Compound & System & Functional & Remark & log10 of the prefactor of the reaction from the adsorbed state in s⁻¹ at 250 °C & log10 of the first-order rate constant for reaction of the adsorbed species, in s⁻¹, at 250 °C \\
\hline
amorphous Al$_{2}$O$_{3}$ surface with an OH density of 7.2 nm⁻² & reaction SiMe3(OMe) → SiMe3* + OMe* (SiMe3(OMe) = methoxytrimethylsilane), 1.11 nm² supercell, gas pressure 10 Pa & transition-state theory on r2SCAN+rVV10 & this method missed its lab check on sticking probabilities; one patch of a glass that a learned potential made; the slab has a lower form; with estimated vibrations & 12.7 & 2.2 \\
native oxide of tungsten, modeled as amorphous WO$_{3}$ with 4.1 OH per nm² & reaction Ru(tmm)(CO)3 → Ru(tmm)(CO)2* + CO (Ru(tmm)(CO)3 = tricarbonyl(trimethylenemethane)ruthenium) at a full inhibitor layer of acetic acid (bound by AcOH + OH* → C2H3O2* + H2O; 3.4 per nm²), less one molecule per cell,, 1.46 nm² supercell, gas pressure 10 Pa & transition-state theory on r2SCAN+rVV10 & not checked against measurements; from a constrained structure, not a true saddle; one patch of a glass that a learned potential made; with estimated vibrations & 13.0 & -3.8 \\
model SiOCH: methylated a-SiO$_{2}$, 2.8 Si-CH$_{3}$ nm⁻², 1.4 OH nm⁻² & reaction [CHO2]* + Ru(tmm)(CO)3 → [CHO2]Ru(tmm)(CO)2* + CO (Ru(tmm)(CO)3 = tricarbonyl(trimethylenemethane)ruthenium) at a full inhibitor layer of HCOOH (bound by HCOOH + OH* → CHO2* + H2O; 1.4 per nm²), 1.45 nm² supercell, gas pressure 10 Pa & transition-state theory on r2SCAN+rVV10 & not checked against measurements; an unconfirmed saddle; one patch of a glass that a learned potential made; the slab may have a lower form; with estimated vibrations & 13.1 & -5.7 \\
a-Si$_{3}$N$_{4}$ with 4.3 NH$_{2}$/nm² and 4.3 NH/nm² & reaction N-H* + B2H6 → N-B2H5* + H2, 1.16 nm² supercell, gas pressure 10 Pa & transition-state theory on r2SCAN+rVV10 & this method missed its lab check on sticking probabilities; a higher saddle may lie on the way; its edge-sharing tetrahedra may be unusually reactive; one patch of a glass that a learned potential made; other bonds change too; the saddle may be that of another motion; the slab has a lower form; with estimated vibrations & 11.6 & -6.4 \\